Calculated properties

DFT (PBEsol) predicts that monoclinic Sc$_{3}$AlIn$_{2}$N$_{6}$ in Cm has an average distance d$_{avg}$ from In to the 6 nearest atoms of 2.269 Å and an average distance d$_{avg}$ from Al to the 6 nearest atoms of 2.160 Å.
DFT (PBE) predicts that monoclinic In$_{2}$GeSiO$_{7}$ in Cm has an average distance d$_{avg}$ from In to the 6 nearest atoms of 2.205 Å.